Relaxed structures from a DFT study of one Cd atom on free-standing monolayer 1H-MoSe2 with a vacancy of one Mo and all its six Se neighbours

They can include metastable forms and reference structures, such as a clean host or a free molecule. Learned potentials proposed many of the starting structures, and made any amorphous part.

A slab (CdMo26Se48), relaxed in r2SCAN+rVV10:
75
Lattice="14.8664 8.5831 0 -14.8664 8.5831 0 0 0 17" pbc="T T F"
Se -1.603 4.647 6.847
Se 1.601 4.647 6.847
Se -10.038 7.643 6.848
Se -0.001 7.619 6.849
Se 10.036 7.643 6.848
Se -6.598 13.354 6.849
Se 6.597 13.354 6.849
Se -3.034 1.759 6.872
Se 3.032 1.759 6.872
Se -4.915 4.711 6.86
Se 4.913 4.711 6.86
Se -6.629 7.622 6.854
Se -3.287 7.615 6.855
Se 3.286 7.615 6.855
Se 6.627 7.622 6.854
Se -8.329 10.479 6.857
Se -4.952 10.507 6.852
Se 4.95 10.507 6.852
Se 8.327 10.479 6.857
Se -1.625 10.558 6.854
Se 1.623 10.558 6.854
Se -3.216 13.452 6.858
Se 3.214 13.451 6.858
Se -0.001 13.678 6.857
Cd -0.002 0.032 8.502
Mo -1.385 2.782 8.5
Mo 1.383 2.782 8.5
Mo -6.598 5.697 8.5
Mo -3.268 5.676 8.5
Mo -0.001 5.677 8.5
Mo 3.267 5.676 8.5
Mo 6.596 5.697 8.5
Mo -11.761 8.404 8.5
Mo 11.759 8.404 8.5
Mo -8.317 8.576 8.5
Mo -4.956 8.582 8.5
Mo -1.635 8.611 8.5
Mo 1.633 8.61 8.5
Mo 4.954 8.581 8.5
Mo 8.315 8.576 8.5
Mo -10.031 11.372 8.5
Mo -6.632 11.443 8.5
Mo 6.63 11.443 8.5
Mo 10.028 11.373 8.5
Mo -3.285 11.49 8.5
Mo 3.283 11.49 8.5
Mo -0.001 11.581 8.5
Mo -4.918 14.324 8.5
Mo 4.916 14.324 8.5
Mo -1.682 14.577 8.501
Mo 1.68 14.577 8.501
Se -3.034 1.759 10.128
Se 3.032 1.759 10.128
Se -4.915 4.711 10.14
Se 4.913 4.711 10.14
Se -6.629 7.622 10.146
Se -3.287 7.615 10.145
Se 3.285 7.615 10.145
Se 6.627 7.622 10.146
Se -8.329 10.479 10.143
Se -4.952 10.507 10.148
Se 4.95 10.506 10.148
Se 8.327 10.479 10.143
Se -1.625 10.558 10.146
Se 1.623 10.558 10.146
Se -3.216 13.452 10.143
Se 3.215 13.451 10.143
Se -0.001 13.677 10.145
Se -1.603 4.647 10.153
Se 1.601 4.647 10.153
Se -10.038 7.643 10.153
Se -0.001 7.619 10.151
Se 10.036 7.643 10.153
Se -6.599 13.354 10.151
Se 6.597 13.354 10.151

A slab (CdMo26Se48), relaxed in r2SCAN+rVV10:
75
Lattice="14.8664 8.5831 0 -14.8664 8.5831 0 0 0 17" pbc="T T F"
Se 1.599 4.653 6.847
Se -8.269 4.774 6.849
Se 8.265 4.776 6.849
Se -10.041 7.647 6.847
Se -0.004 7.621 6.849
Se -3.231 13.454 6.847
Se 3.223 13.456 6.847
Se -3.022 1.744 6.857
Se -1.61 4.643 6.857
Se -4.912 4.71 6.854
Se 4.91 4.714 6.856
Se -6.629 7.622 6.855
Se -3.293 7.618 6.852
Se 3.285 7.616 6.854
Se 6.622 7.625 6.852
Se 10.04 7.656 6.857
Se -11.825 10.33 6.872
Se -8.33 10.484 6.86
Se -4.953 10.512 6.854
Se 4.95 10.513 6.855
Se 8.33 10.481 6.854
Se -1.629 10.557 6.856
Se 1.621 10.556 6.86
Se 0.005 13.66 6.872
Mo -4.839 2.792 8.5
Mo -1.402 2.751 8.5
Mo 1.399 2.782 8.5
Mo 4.834 2.795 8.5
Mo -9.95 5.745 8.5
Mo -6.593 5.694 8.5
Mo -3.274 5.682 8.5
Mo -0.004 5.68 8.5
Mo 3.268 5.677 8.5
Mo 6.593 5.702 8.5
Mo 9.945 5.746 8.5
Mo -11.764 8.389 8.5
Mo 11.781 8.42 8.5
Cd -14.844 8.57 8.5
Mo -8.317 8.575 8.5
Mo -4.959 8.584 8.5
Mo -1.642 8.605 8.5
Mo 1.634 8.605 8.5
Mo 4.953 8.585 8.5
Mo 8.308 8.577 8.5
Mo -6.634 11.448 8.5
Mo 6.638 11.446 8.5
Mo -3.283 11.497 8.5
Mo 3.281 11.499 8.5
Mo -0.005 11.583 8.5
Mo -1.712 14.565 8.5
Mo 1.716 14.578 8.5
Se -3.022 1.744 10.143
Se -1.61 4.642 10.142
Se -4.912 4.71 10.145
Se 4.91 4.714 10.143
Se -6.629 7.622 10.145
Se -3.293 7.618 10.148
Se 3.286 7.616 10.146
Se 6.622 7.625 10.148
Se 10.04 7.656 10.143
Se -11.825 10.331 10.128
Se -8.33 10.484 10.14
Se -4.953 10.512 10.146
Se 4.95 10.513 10.145
Se 8.33 10.481 10.145
Se -1.629 10.557 10.143
Se 1.621 10.556 10.14
Se 0.005 13.66 10.128
Se 1.599 4.653 10.152
Se -8.268 4.774 10.15
Se 8.265 4.776 10.151
Se -10.041 7.647 10.153
Se -0.004 7.62 10.151
Se -3.231 13.454 10.153
Se 3.223 13.456 10.153
